DFT results

## Ca$_{2}$Au$_{4}$Zn$_{3}$Sn intermetallic (space group P$\bar{4}$m2, tetragonal)
r2SCAN meta-GGA results
unscreened Drude plasma frequency ħω_p: 4.88 eV
lowest unscreened intraband plasma energy over electric-field directions: 3.75 eV
ħω of the lowest plasmon: 10.35 eV
Q$_{LSP}$ (−ε′/ε″) at 633 nm: 0.91
fraction of incident sunlight absorbed by an opaque specimen: 27 %
visible transmittance T$_{vis}$ at a film thickness of 10 nm: 28 %

## Sc2CoGe2 (space group C2/m)
r2SCAN meta-GGA results
Sc 3d orbital occupancy per atom: 1.9
barycentre of the filled part of the Sc 3d band referenced to the Fermi energy: -2.00 eV
Co 3d orbital occupancy per atom: 7.9
barycentre of the filled part of the Co 3d band referenced to the Fermi energy: -1.95 eV
Ge 4s orbital occupancy per atom: 1.4
barycentre of the filled part of the Ge 4s band referenced to the Fermi energy: -9.16 eV

## Cs$_{2}$AgCl$_{7}$ (cesium silver chloride) (space group I4/mmm, tetragonal)
r²SCAN with spin–orbit coupling results
magnitude of the valence-band spin splitting: 0.00 meV
valence-band linear Rashba/Dresselhaus spin-splitting coefficient: 0.00 eV Å
conduction-electron spin splitting: 0.00 meV
linear spin-splitting coefficient of the conduction band: 0.00 eV Å

## AgCuBr$_{3}$ (silver copper bromide) (space group C2/c, monoclinic)
r²SCAN+U+rVV10 results
Ag 4d orbital occupancy per atom: 9.7
barycentre of the filled part of the Ag 4d band referenced to the Fermi energy: -3.07 eV
Cu 3d orbital occupancy per atom: 9.7
barycentre of the filled part of the Cu 3d band referenced to the Fermi energy: -2.24 eV
Br 4p orbital occupancy per atom: 5.4
barycentre of the filled part of the Br 4p band referenced to the Fermi energy: -2.67 eV